DFT results

Formula & Space group & Method & Remark & Result \\
\hline
TiW3 intermetallic & C2/m, No. 12 & DFT-PBEsol & - & DOS near EF (about ±0.4 eV) 0.717 states/eV per atom \\
scandium tantalum niobium oxide Sc2TaNbO8 & C2, No. 5 & DFT-HSE06 & doubtful: it includes the strain energy of another functional's geometry & ΔH_mix relative to ScTaO4 (C2/c) and ScNbO4 (C2/c) 0.236 meV/atom \\